First-principles data

rhombohedral K4MgAsP (R3m) by r2SCAN → hole mass (harmonic mean over directions) 2.237 m_e
monoclinic Cd5ZnS3Te3 (Cm) by r2SCAN → hole mass (harmonic mean over directions) 0.298 m_e
cubic ordered Zr0.75Ti0.25O2 (P-43m), pressure: 5 GPa by r2SCAN (remark: doubtful) → hole mass (harmonic mean over directions) 2.331 m_e
LaAlOSe2 (P4/nmm) by r2SCAN → hole mass (harmonic mean over directions) 0.467 m_e
ZnNi2Br6 (P-31m) by r2SCAN+rVV10 (remark: doubtful) → hole mass (harmonic mean over directions) 0.882 m_e
YScSe2O6F2 (Pm), +1.6% biaxial strain in the (010) plane, other dimensions held by PBEsol → hole mass (harmonic mean over directions) 2.017 m_e, energy relative to the unstrained cell 3.761 meV/atom, mean in-plane stress, positive in tension 2.565 GPa
orthorhombic ordered Mg0.5Zn0.5S (Pmc2_1), ε_[010] = -2.4%, uniaxial by TASK → hole mass (harmonic mean over directions) 0.780 m_e
LiGaO2 (R-3m) by PBEsol (remark: doubtful) → hole mass (harmonic mean over directions) 1.387 m_e
orthorhombic SO2 (Aea2), pressure: 3 GPa by r2SCAN → hole mass (harmonic mean over directions) 1.593 m_e
SnSe, 2D sheet by r2SCAN (remark: doubtful: it relaxed to a cell whose proportions differ from the given one's by over 8%) → hole mass (harmonic mean over directions) 0.232 m_e
cubic Ba2PbTiO6 (Fm-3m), biaxially strained by +1% in the (001) plane by vdW-DF-C09 → hole mass (harmonic mean over directions) 1.216 m_e, energy relative to the unstrained cell 2.619 meV/atom, mean in-plane stress, positive in tension 2.850 GPa
Ba2MgSeO6 (Fm-3m) by r2SCAN (remark: doubtful) → hole mass (harmonic mean over directions) 1.402 m_e
monoclinic RbGdSeS (P2/m) by r2SCAN → hole mass (harmonic mean over directions) 0.491 m_e, shear modulus (Hill average) 25.52 GPa, Young's modulus (Hill average) 63.38 GPa, largest spin moment on one atom 7.010 μB, Poisson's ratio (Hill average) 0.242, longitudinal speed of sound in a polycrystal 3.898 km/s
tetragonal Ba2HfGeO6 (P4/mmm) by MS1 → hole mass (harmonic mean over directions) 1.416 m_e, median energy of the optical transitions 9.468 eV
rhombohedral CSe2 (R-3c) by rev-vdW-DF2 → hole mass (harmonic mean over directions) 1.514 m_e
tetragonal Rb2CdPbTe4 (P4/nbm) by MS-B86bl (remark: doubtful: the gap is so narrow that the bands may be inverted) → hole mass (harmonic mean over directions) 0.917 m_e
AuCl3 (P21/c), at 2 GPa by LDA (remark: doubtful) → hole mass (harmonic mean over directions) 2.054 m_e
rhombohedral BaCaScNbO6 (R3), at the lattice parameters of BaSrScNbO6 by r2SCAN (remark: doubtful) → hole mass (harmonic mean over directions) 3.234 m_e
triclinic C26H26Br2N2S3 (P-1) by r2SCAN+D3(BJ) (remark: doubtful) → hole mass (harmonic mean over directions) 8.062 m_e
monoclinic SbGaO3 (Cm) by LDA (remark: doubtful) → hole mass (harmonic mean over directions) 1.495 m_e
In2Al3P5 (R3m), +2% biaxial strain in the (0001) plane by TPSS → hole mass (harmonic mean over directions) 0.315 m_e
tetragonal Cs2HfBr5I (I4mm) by LDA → hole mass (harmonic mean over directions) 0.805 m_e
cubic NaBaHgBi (F-43m), biaxially strained by +1% in the (111) plane by LMBJ → hole mass (harmonic mean over directions) 0.651 m_e
tetragonal BaPbTe2 (P4/mmm) by TASK (remark: doubtful) → hole mass (harmonic mean over directions) 0.579 m_e
rhombohedral LaNa3Se3 (R-3) by vdW-DF-C09 → hole mass (harmonic mean over directions) 0.856 m_e
rhombohedral C3H12GaN (R3m) by r2SCAN+D4 → hole mass (harmonic mean over directions) 2.097 m_e
triclinic C27H22N2O (P-1), pressure: 3 GPa by non-SCC DFTB+LJ (tight binding) (remark: doubtful) → hole mass (harmonic mean over directions) 6.759 m_e
face-centered cubic Ar by LDA (remark: doubtful) → hole mass (harmonic mean over directions) 1.709 m_e
monoclinic YbIn2O4 (C2/m), [0001], [1-100] shear strain component = +3% by r2SCAN (remark: 4f levels left out) → hole mass (harmonic mean over directions) 1.683 m_e, energy relative to the unstrained cell 1.377 meV/atom, shear stress 1.005 GPa
rhombohedral Pb7S2Se2Te3 (R-3m) by PBEsol → hole mass (harmonic mean over directions) 0.114 m_e
orthorhombic Al2SiO5 (Cmcm), at the lattice parameters of Al2TiO5 by PBEsol → hole mass (harmonic mean over directions) 1.979 m_e, shear modulus (Hill average) 59.55 GPa, Young's modulus (Hill average) 158.1 GPa, Poisson's ratio (Hill average) 0.327, longitudinal speed of sound in a polycrystal 8.369 km/s; vs lab value: unstrained Al2SiO5 (andalusite, Pnnm): longitudinal speed of sound 9.573 km/s (single crystal, Reuss average of single-crystal stiffnesses, Brillouin scattering); unstrained Al2SiO5 (sillimanite, Pnma): shear modulus 95.1 GPa (single crystal, Voigt average from single-crystal constants, Brillouin scattering), Young's modulus 236 GPa (single crystal, isotropic average), Poisson's ratio 0.2705 (single crystal, isotropic average)
orthorhombic C6H11NO2 (Pna2_1), pressure: 8 GPa by r2SCAN (remark: doubtful) → hole mass (harmonic mean over directions) 1.577 m_e